| formula | symmetry | system | functional | result |
|---|---|---|---|---|
| orthorhombic VNiGe | Pnma | (100)-oriented surface, terminated by V over Ni | DFT (r2SCAN) | outward shift δz of outer V atoms with respect to mid-slab -0.46 Å |
| monoclinic Ag2CO3 | P2_1/m | (11-1)-oriented surface, terminated by Ag over 2 O | DFT (r2SCAN) | outward shift δz of outer Ag atoms with respect to mid-slab -0.35 Å |
| NaCl-type LaBi | - | (110)-oriented surface, terminated by LaBi over LaBi | r²SCAN+rVV10 | outward shift δz of outer La atoms with respect to mid-slab -0.18 Å; outward shift δz of outer Bi atoms with respect to mid-slab 0.08 Å |
| Sm2Cr2C3 | C2/m | (100) surface, ending in half a plane of C over Sm | DFT (r2SCAN) | outward shift δz of outer C atoms with respect to mid-slab -0.27 Å |
| orthorhombic Ca3Zn4Si4 | Immm | (010)-oriented surface, terminated by Ca3Zn4Si4 over Ca3Zn4Si4 | DFT (r2SCAN) | outward shift δz of outer Ca atoms with respect to mid-slab -0.14 Å; outward shift δz of outer Si atoms with respect to mid-slab 0.07 Å |
| La(H2PO2)3·H2O | P-1 | (010) surface, ending in half a plane of H over O | r²SCAN+rVV10 | outward shift δz of outer H atoms with respect to mid-slab -0.58 Å |
| orthorhombic EuPdTl2 | Cmcm | (100)-oriented surface, terminated by EuPdTl2 over EuPdTl2 | DFT (r2SCAN) | outward shift δz of outer Eu atoms with respect to mid-slab -0.19 Å; outward shift δz of outer Pd atoms with respect to mid-slab -0.16 Å; outward shift δz of outer Tl atoms with respect to mid-slab 0.11 Å |
| EuPdIn2 | Cmcm | (021) surface, ending in Eu over In | DFT (r2SCAN) | outward shift δz of outer Eu atoms with respect to mid-slab -0.12 Å |
| triclinic C2H20CuLi2N6O22P6 | P-1 | (100)-oriented surface, terminated by H2O over O | r²SCAN+rVV10 | outward shift δz of outer O atoms with respect to mid-slab -0.01 Å |
| La5Sn3 | P63/mcm | (0001) surface, ending in half a plane of La over La3Sn3 | DFT (r2SCAN) | outward shift δz of outer La atoms with respect to mid-slab -0.20 Å |
| orthorhombic Ni2GeSi | Pmn2_1 | (010)-oriented surface, terminated by Ge over 2 Ni | DFT (r2SCAN) | outward shift δz of outer Ge atoms with respect to mid-slab -0.05 Å |
| triclinic CaBi2F12 | P-1 | (001)-oriented surface, terminated by F over F and BiF | r²SCAN+rVV10 | outward shift δz of outer F atoms with respect to mid-slab 0.02 Å |
| RhSi | Pnma | (101) surface, ending in Si over Si and 2 Rh | DFT (r2SCAN) | outward shift δz of outer Si atoms with respect to mid-slab -0.11 Å |
| orthorhombic K2CuF4 | Cmce | (100)-oriented surface, terminated by F over K | DFT (r2SCAN) | outward shift δz of outer F atoms with respect to mid-slab -0.01 Å |
| tetragonal AgMg2AlSe4 | I-42m | (001)-oriented surface, terminated by a half layer of Mg over 2 Se | r²SCAN+rVV10 | outward shift δz of outer Mg atoms with respect to mid-slab -2.13 Å |
| monoclinic LiCaMgSiN3 | C2/m | (11-2)-oriented surface, terminated by Li over MgSiN | DFT (r2SCAN) | outward shift δz of outer Li atoms with respect to mid-slab -0.09 Å |